Cu2Al3 (space group P-3m1), 0.2 at.% excess Al by PBEsol + dilute-defect thermodynamics (remark: the same calculation in r2SCAN missed its lab check on diffusion in compounds; a lower path may exist) -> effective activation energy at 300 °C of diffusion by the Cu vacancy, formation plus migration (along c) 2.01 eV, effective activation energy at 300 °C of diffusion by the Al antisite-vacancy pair, formation plus migration (along c) 2.92 eV, effective activation energy at 300 °C of diffusion by the Cu antisite-vacancy pair, formation plus migration (along c) 1.53 eV, effective activation energy at 300 °C of diffusion by the divacancy, formation plus migration (along c) 1.38 eV, effective activation energy at 300 °C of diffusion by the Cu interstitial, formation plus migration (along c) 2.06 eV
IrAl (space group Pm-3m, #221), vacancies created by randomly removing Al atoms, c = 2.8/100 per lattice site, or 6% relative to Al sites only by r²SCAN on PBEsol geometries -> density of states at the Fermi level 0.091 states/(eV atom)
AuSn2 (space group Pbca), r2SCAN structure, axes a < b < c by r²SCAN + Boltzmann transport with a constant relaxation time (remark: this method missed its lab check on Hall coefficients for a constant mean free path; the mean Hall coefficient's sign depends on the scattering that is assumed) -> ordinary weak-field Hall coefficient at 295 K (negative if electron-like) (field along a) 1.89 ×10⁻¹⁰ m³/C, ordinary weak-field Hall coefficient at 295 K (negative if electron-like) (field along b) -1.88 ×10⁻¹⁰ m³/C, ordinary weak-field Hall coefficient at 295 K (negative if electron-like) (field along c) -13.7 ×10⁻¹⁰ m³/C, ordinary weak-field Hall coefficient at 295 K (negative if electron-like) (averaged over directions) -4.56 ×10⁻¹⁰ m³/C
ScAl<sub>7</sub>N<sub>8</sub> (space group Cm, #8), point defect Mg<sub>Al</sub>, atomically ordered alloy, substitution at the 2a Wyckoff site, 4 neighbouring N atoms, average site–N distance 1.91 Å by HSE06 (remark: not checked against measurements) -> emission width at 300 K (electron capture at charge 0) 0.57 eV